ZrCuAl (space group P-6m2) | r²SCAN | V/N 16.8 Å^3/atom
SnCu2Sc2 (space group P4/mbm, no. 127) | N12 | V/N 17.5 Å^3/atom
AuPdMg3 (space group Cmcm, no. 63) | PET-OMat-S (machine-learned potential) | V/N 17.9 Å^3/atom
MgLi2SiSTe3 (space group Cm) | HSE | V/N 27.2 Å^3/atom
Zr4Co3RuSi4 (space group P-1) | SevenNet-l3i5 (machine-learned potential) | V/N 15.3 Å^3/atom
CaPdSn2 (space group Cmcm) | PET-MAD-S 1.6 (machine-learned potential) | V/N 23.2 Å^3/atom
TaNb3Au8 (space group Immm) | r²SCAN | V/N 17.2 Å^3/atom
Pd12NbZrSb2 (space group I4/mmm, no. 139) | GGA-PBEsol | V/N 15.6 Å^3/atom
NbInS2 (space group P-6m2) | GGA-PBEsol | V/N 20.1 Å^3/atom
NiCo3Se4S4 (space group C2/m, no. 12) | r²SCAN+rVV10 | V/N 16.4 Å^3/atom
AgYOSe (space group R-3m, no. 166) | HSE | V/N 18.6 Å^3/atom
Ti3WC4 (space group I4/mmm, no. 139) | PET-OMat-S (machine-learned potential) | V/N 10.2 Å^3/atom
Zn6AuCu2Ta3 (space group Cmmm, no. 65) | r²SCAN | V/N 14.7 Å^3/atom
Rh2ZnIn5 (space group P42/m) | PET-OMAD-S (machine-learned potential) | V/N 21.0 Å^3/atom
Zn2SbPI2 (space group Pm, no. 6) | MACE-MPA-0+D3(BJ) (machine-learned potential) | V/N 29.6 Å^3/atom
SrMnZrN3 (space group P21/m) | r²SCAN (remark: doubtful) | V/N 14.9 Å^3/atom